## Nb2CN (P63/mmc, hexagonal), (11-20) slab, 4.7 Å film
HSE06 results
remark: doubtful: it includes the strain energy of another functional's geometry
surface energy σ: 2.65 J/m^2

## K2SrZn2S4 (C2/m, monoclinic), (0 1 0) slab, 4.0 Å film
PBEsol+D3(BJ) results
remark: doubtful: it includes the strain energy of another functional's geometry
surface energy σ: 0.68 J/m^2

## ScVO4 (P2/c, monoclinic), (0 1 0) slab, 5.2 Å film
MS1 results
remark: doubtful: it includes the strain energy of another functional's geometry
surface energy σ: 0.18 J/m^2

## V3CrMn (Cmcm, orthorhombic), (0 0 1) slab, 4.0 Å film
HSE06 results
remark: doubtful: it includes the strain energy of another functional's geometry
surface energy σ: 3.32 J/m^2

## β-RbCrCl3, (1 1 0) slab, 12.0 Å film
PBEsol results
remark: not the ground state
surface energy σ: 0.08 J/m^2

## BaSrPt (F-43m, cubic), (1 1 0) slab, 10.5 Å film
HSE06 results
remark: doubtful: it includes the strain energy of another functional's geometry
surface energy σ: 0.42 J/m^2

## SrTeF6 (C2/m), (100) surface, 13.4 Å film
LDA results
remark: doubtful: it includes the strain energy of another functional's geometry
surface energy σ: 0.26 J/m^2

## LaGa3 (C2/m), (100) surface, 10.9 Å film
HSEsol results
remark: doubtful: it includes the strain energy of another functional's geometry
surface energy σ: 1.03 J/m^2

## Ta3Mo8 (C2/m), (110) surface, 8.3 Å film
r2SCAN results
surface energy σ: 3.34 J/m^2

## ScMoC2 (P63/mmc), (11-20) surface, 6.2 Å film
r2SCAN+rVV10 results
surface energy σ: 3.01 J/m^2

## CsO3 (P21/c), (001) surface, 7.7 Å film
LDA results
remark: doubtful: it includes the strain energy of another functional's geometry
surface energy σ: 0.20 J/m^2

## AgHg2BSe4 (I-4, tetragonal), (1 0 0) slab, 8.6 Å film
r2SCAN results
surface energy σ: 0.31 J/m^2

## Co2AgAl4 (R3m), (11-20) surface, 5.6 Å film
r2SCAN results
remark: doubtful: it includes the strain energy of another functional's geometry
surface energy σ: 1.37 J/m^2

## ordered TaNiGe0.5Si0.5 (Pmc21, orthorhombic), (1 1 0) slab, 9.8 Å film
HSE06 results
remark: doubtful: it includes the strain energy of another functional's geometry
surface energy σ: 2.80 J/m^2

## La6InSn2 (P-62m, hexagonal), (10-10) slab, 22.6 Å film
PBEsol results
surface energy σ: 0.99 J/m^2

## TiTaNbRh (F-43m, cubic), (1 1 0) slab, 6.7 Å film
r2SCAN results
surface energy σ: 2.42 J/m^2

## Zr2NiS4 (Cm, monoclinic), (0 1 0) slab, 9.1 Å film
SevenNet-l3i5 (machine-learned potential) results
surface energy σ: 0.79 J/m^2

## Pb4GeTe5 (I4), (110) surface, 14.2 Å film
AM05 results
remark: doubtful: it includes the strain energy of another functional's geometry
surface energy σ: 0.28 J/m^2

## alpha-UO3 (P-3m1, trigonal), (10-10) slab, 13.0 Å film
PBEsol+U results
remark: doubtful: it includes the strain energy of another functional's geometry
surface energy σ: 0.64 J/m^2

## BiNbO4 (C2/c, monoclinic), (0 1 0) slab, 5.6 Å film
MS1 results
remark: doubtful: it includes the strain energy of another functional's geometry
surface energy σ: 0.71 J/m^2

## MoNiAu2 (P4mm, tetragonal), (1 1 0) slab, 7.8 Å film
r2SCAN results
surface energy σ: 1.65 J/m^2

## ScIrGa2 (Cmcm, orthorhombic), (1 1 0) slab, 7.7 Å film
rMS-RPBEl results
remark: doubtful: it includes the strain energy of another functional's geometry
surface energy σ: 1.84 J/m^2

## Y6AuAg5 (P2/m, monoclinic), (0 0 1) slab, 7.6 Å film
PET-OMat-S (machine-learned potential) results
surface energy σ: 0.88 J/m^2

## MgPtIn (I4mm, tetragonal), (1 1 0) slab, 14.7 Å film
PBEsol results
surface energy σ: 0.83 J/m^2